DFT results

marcasite-type FeSe2 (Pnnm), Fe vacancy; r2SCAN with HSE06 band edges (remark: further charges may be stable); (0/+1) defect level above the top of the valence band 0.41 eV; donor ionization energy (0/+1) 1.18 eV; acceptor ionization energy (-1/0) 0.74 eV; (-1/0) defect level below the bottom of the conduction band 0.85 eV; (-2/-1) defect level above the top of the valence band 0.86 eV; (-2/-1) defect level below the bottom of the conduction band 0.73 eV
Mo1 S1 Se1 (#164), Se_Mo; r2SCAN+rVV10 with HSE06 band edges (remark: further charges may be stable); acceptor ionization energy (-1/0) 0.61 eV; (-1/0) defect level below the bottom of the conduction band 0.68 eV; (-2/-1) defect level above the top of the valence band 1.18 eV; (-2/-1) defect level below the bottom of the conduction band 0.11 eV
Ba3 In2 P4 (#15), C_P, Wyck. 8f, x/a = 0.16, y/b = 0.09, z/c = 0.57; r2SCAN+rVV10 with HSE06 band edges; acceptor ionization energy (-1/0) 0.54 eV; (-1/0) defect level below the bottom of the conduction band 1.28 eV
C9H5N3 (P21/c), N vacancy, site 4e at 0.38 0.04 0.66; r2SCAN+rVV10 with HSE06 band edges; (0/+1) defect level above the top of the valence band 0.03 eV; donor ionization energy (0/+1) 3.10 eV; acceptor ionization energy (-1/0) 2.14 eV; (-1/0) defect level below the bottom of the conduction band 0.98 eV
alpha-quartz SiO₂, nearest-neighbor S_O–Va_O pair; r²SCAN; acceptor ionization energy (-1/0) 6.60 eV
As4 Ga2 Si1 Zn1 (#121), O_As; r2SCAN with HSE06 band edges (remark: further charges may be stable); (-1/+1) defect level above the top of the valence band 0.79 eV; (-1/+1) defect level below the bottom of the conduction band 0.89 eV
3C-SiC, nearest-neighbor B_Si–Va_Si pair; HSE (remark: B_Si–v_Si(+1) can rearrange into a lower defect; B_Si–v_Si(0) can rearrange into a lower defect; B_Si–v_Si can rearrange into a lower defect; at or just beyond a band edge in HSE06); (0/+1) defect level above the top of the valence band 0.01 eV; donor ionization energy (0/+1) 2.22 eV
MgSn(BO3)2 (R-3), B vacancy; r2SCAN with HSE06 band edges; (-2/-1) defect level above the top of the valence band 3.70 eV; (-2/-1) defect level below the bottom of the conduction band 2.14 eV; (-3/-2) defect level above the top of the valence band 4.45 eV; (-3/-2) defect level below the bottom of the conduction band 1.39 eV
monoclinic HfO₂, nearest-neighbor In_Hf–Sr_Hf pair; HSE (remark: the host may rearrange around In_Hf–Sr_Hf(0); the host may rearrange around In_Hf–Sr_Hf(-1)); acceptor ionization energy (-1/0) 0.73 eV; (-1/0) defect level below the bottom of the conduction band 4.96 eV
NASICON-type SrZr₄(PO₄)₆, Hᵢ; HSE; (-1/+1) defect level above the top of the valence band 4.74 eV; (-1/+1) defect level below the bottom of the conduction band 1.68 eV
Be3 Se4 Zn1 (#215), Zn_Se; HSE; (+1/+2) defect level above the top of the valence band 1.48 eV; (+1/+2) defect level below the bottom of the conduction band 2.08 eV; (0/+1) defect level above the top of the valence band 2.14 eV; donor ionization energy (0/+1) 1.42 eV; acceptor ionization energy (-1/0) 2.47 eV; (-1/0) defect level below the bottom of the conduction band 1.09 eV
rock-salt BaO (#225), S_O; DD-RSH-CAM; (0/+2) defect level above the top of the valence band 1.33 eV; (0/+2) defect level below the bottom of the conduction band 3.26 eV
zircon-type ScAsO4 (I41/amd), Cl on O's site; r2SCAN with HSE06 band edges; (-1/+1) defect level above the top of the valence band 3.43 eV; (-1/+1) defect level below the bottom of the conduction band 2.58 eV
monoclinic ZrO₂, nearest-neighbor Va_O–Va_Zr pair; r²SCAN (remark: the host may rearrange around v_O–v_Zr(0)); (-2/0) defect level above the top of the valence band 0.89 eV
BaCaO2 (Pnma), La on Ba's site; HSE (remark: further charges may be stable); (0/+1) defect level above the top of the valence band 4.24 eV; donor ionization energy (0/+1) 0.03 eV
In1 Na3 Se6 Tm2 (#12), Hᵢ; HSE (remark: 4f levels left out); (-1/+1) defect level above the top of the valence band 1.73 eV; (-1/+1) defect level below the bottom of the conduction band 0.48 eV
Cd3 S4 Zn1 (#215), Sᵢ; r2SCAN with HSE06 band edges; (+1/+2) defect level above the top of the valence band 0.05 eV; (+1/+2) defect level below the bottom of the conduction band 2.29 eV; (0/+1) defect level above the top of the valence band 0.61 eV; donor ionization energy (0/+1) 1.72 eV
Se3 Si1 Sn1 (#14), Va_Si; r2SCAN+rVV10 with HSE06 band edges (remark: further charges may be stable); (0/+2) defect level above the top of the valence band 0.12 eV; (0/+2) defect level below the bottom of the conduction band 2.09 eV; (-2/0) defect level above the top of the valence band 0.43 eV; (-2/0) defect level below the bottom of the conduction band 1.78 eV; (-4/-2) defect level above the top of the valence band 1.58 eV; (-4/-2) defect level below the bottom of the conduction band 0.63 eV
alpha-Si₃N₄, Ge_Si, Wyck. 6c, x/a = 0.08, y/b = 0.51, z/c = 0; HSE (remark: further charges may be stable); (-2/0) defect level above the top of the valence band 4.98 eV; (-2/0) defect level below the bottom of the conduction band 1.15 eV
MgAl2O4 (Cmcm), O vacancy, site 8f at 0 0.27 0.61; HSE (remark: further charges may be stable); (+1/+2) defect level above the top of the valence band 3.48 eV; (+1/+2) defect level below the bottom of the conduction band 3.64 eV; (0/+1) defect level above the top of the valence band 3.86 eV; donor ionization energy (0/+1) 3.26 eV
Bi3 La1 Mg3 (#148), Li_Mg; r2SCAN+rVV10 with HSE06 band edges; acceptor ionization energy (-1/0) 0.01 eV; (-1/0) defect level below the bottom of the conduction band 1.03 eV
Ag1 In1 S2 (#166), Va_Ag; HSE; acceptor ionization energy (-1/0) 0.02 eV; (-1/0) defect level below the bottom of the conduction band 0.89 eV
Ba6SrZr(BO3)6 (R-3), interstitial H; HSE; (-1/+1) defect level above the top of the valence band 3.53 eV; (-1/+1) defect level below the bottom of the conduction band 2.34 eV
zircon-type HfSiO₄, nearest-neighbor Al_Si–Si_Hf pair; HSE (remark: Al_Si–Si_Hf(+1) can rearrange into a lower defect; Al_Si–Si_Hf can rearrange into a lower defect; the host may rearrange around Al_Si–Si_Hf(+1); the host may rearrange around Al_Si–Si_Hf(+2)); (+1/+2) defect level above the top of the valence band 0.21 eV; (+1/+2) defect level below the bottom of the conduction band 7.03 eV